First-principles data

## O vacancy in the near-interface region of amorphous HfO2 on a single WS2 layer, 6.1 Å from interface 1 in a-HfO2, coordinated by 3 Hf
HISS results
remark: one site in one model; one charge is only metastable; includes a wider rearrangement of the stack; not converged with the cell's size; a lower structure may be missing; the same calculation in HSE06 missed its lab check
trap level E_t(+2/+1) measured from E_V of the WS2 monolayer: 2.95 eV
trap level E_t(+2/0) measured from E_V of the WS2 monolayer: 2.95 eV